[GGA-PBEsol] rhombohedral CaMgSn₂O₆ (space group R3): transverse acoustic velocity vT in polycrystalline form = 3.479 km/s, Debye temperature derived from elastic moduli = 501.3 K
[MACE-MPA-0+D3(BJ) (machine-learned potential)] monoclinic CaPbGa₂O₅ (space group Cm): transverse acoustic velocity vT in polycrystalline form = 2.641 km/s, Debye temperature derived from elastic moduli = 373.4 K
[GGA-PBEsol] Ba2La2O2Se2S (space group C2/m): transverse acoustic velocity vT in polycrystalline form = 2.100 km/s, Debye temperature derived from elastic moduli = 235.1 K
[GGA-PBEsol] Al3GaPSb3 (space group Amm2): transverse acoustic velocity vT in polycrystalline form = 2.706 km/s, Debye temperature derived from elastic moduli = 299.8 K
[MACE-MPA-0 (machine-learned potential)] tetragonal Hf₈CoRhZn₂ (space group I4/mmm): transverse acoustic velocity vT in polycrystalline form = 1.969 km/s, Debye temperature derived from elastic moduli = 246.4 K
[MACE-MPA-0 (machine-learned potential)] monoclinic Zn₃Ge₃P₃SbAs₂ (space group Cm): transverse acoustic velocity vT in polycrystalline form = 2.325 km/s, Debye temperature derived from elastic moduli = 272.3 K
[GGA-PBEsol] Eu2SeTe (space group Pmmn): transverse acoustic velocity vT in polycrystalline form = 2.063 km/s, Debye temperature derived from elastic moduli = 219.7 K
[GGA-PBEsol] monoclinic Cd₃HgSSeTe₂ (space group Cm): transverse acoustic velocity vT in polycrystalline form = 1.503 km/s, Debye temperature derived from elastic moduli = 161.8 K
[GGA-PBEsol] monoclinic KNaTeBr₂Cl₄ (space group C2): transverse acoustic velocity vT in polycrystalline form = 1.124 km/s, Debye temperature derived from elastic moduli = 117.8 K
[PET-OMat-S (machine-learned potential)] tetragonal Ca₂EuZn₂Ga (space group I4/mmm): transverse acoustic velocity vT in polycrystalline form = 2.208 km/s, Debye temperature derived from elastic moduli = 247.2 K
[r²SCAN] orthorhombic LaTaN₂O (space group Ima2): transverse acoustic velocity vT in polycrystalline form = 3.258 km/s, Debye temperature derived from elastic moduli = 457.1 K
[PET-OMAD-S (machine-learned potential)] Ca4LaYSe6 (space group C2/m): transverse acoustic velocity vT in polycrystalline form = 2.490 km/s, Debye temperature derived from elastic moduli = 281.8 K
[GGA-PBEsol] tetragonal Pb₂Fe₂OS₂F₂ (space group I4/mmm): transverse acoustic velocity vT in polycrystalline form = 2.190 km/s, Debye temperature derived from elastic moduli = 290.4 K
[r²SCAN] tetragonal Ga₅As₄Sb (space group I4̄m2): transverse acoustic velocity vT in polycrystalline form = 2.854 km/s, Debye temperature derived from elastic moduli = 326.9 K
[PET-OMat-S (machine-learned potential)] Sc2CuRh3Si4 (space group C222): transverse acoustic velocity vT in polycrystalline form = 3.106 km/s, Debye temperature derived from elastic moduli = 415.9 K
[PET-OMat-S (machine-learned potential)] monoclinic Li₂RbPSeS₃ (space group Cm): transverse acoustic velocity vT in polycrystalline form = 2.210 km/s, Debye temperature derived from elastic moduli = 254.8 K